DD-RSH-CAM run on rutile GeO2, Ca_Ge defect (remark: a further charge may be stable) finished: highest stable charge q = 0.00 e, lowest thermodynamically stable charge state = -2 e
r2SCAN+rVV10 with HSE06 band edges run on galena (PbS), N_S defect (remark: this method missed its lab check) finished: highest stable charge q = 0.00 e, lowest thermodynamically stable charge state = -1 e
HSE run on InAl3As4 in P-43m, interstitial C, an ordered alloy (remark: a lower state may be missing; this method missed its lab check) finished: highest stable charge q = 1 e
r2SCAN+rVV10 with HSE06 band edges run on zinc-blende CdTe in No. 216, Na_Cd defect (remark: a further charge may be stable; this method missed its lab check) finished: highest stable charge q = 0.00 e, lowest thermodynamically stable charge state = -1 e